We ran r2SCAN+rVV10 on one O atom on free-standing graphene with a divacancy whose 4 rim atoms each carry one H (remark: barely checked against measurements; a lower state that displaces an atom of the sheet isn't counted) and found that its adsorption energy at the most favorable site (isolated-atom reference, positive if exothermic) is 2.76 eV, its relative energy at the most stable site, ½ O2 reference is 0.05 eV and its energy of the most stable site referenced to the pristine-sheet adatom is -0.97 eV.

We ran rev-vdW-DF2 on an ordered monolayer of the phosphonic acid C10H6F17O3P (R-PO(OH)2 → RPO3H* + ½ H2, R = 1H,1H,2H,2H-perfluorodecyl) on bare WC(0001), ending in W (grafting density 2.28 molecules/nm², 1 per simulation cell) (remark: this kind of calculation missed its lab check; such tilts were far too large) and found that its chain tilt with respect to the substrate normal is 58 degrees.